Calculated properties

## SmNi2Sb2 (P4/nmm), (100) surface, 4.4 Å film
PBEsol results
remark: not the ground state
nearest-neighbor distance averaged over all atoms: 2.553 Å
film thickness measured between the outermost atomic centers: 2.908 Å
minimum nearest-neighbour distance: 2.488 Å

## Hf1 N4 Sc5 (C2/m, no. 12), (100)-oriented surface, 13.4 Å thick film
r²SCAN results
nearest-neighbor distance averaged over all atoms: 2.205 Å
film thickness measured between the outermost atomic centers: 11.26 Å
minimum nearest-neighbour distance: 2.175 Å